Calculated properties

crystal	system	functional	remark	two-body interaction energy at 0.15 Å separation [eV]	two-body interaction energy at 0.2 Å separation [eV]	two-body interaction energy at 0.25 Å separation [eV]	two-body interaction energy at 0.3 Å separation [eV]	two-body interaction energy at 0.35 Å separation [eV]	two-body interaction energy at 0.4 Å separation [eV]
an isolated pair of neutral Al and Co atoms	lowest electronic state found, relative to the separate atoms	scalar-relativistic MP2	not checked against measurements	11780.8	6740.6	4306.0	2826.0	1901.1	1323.5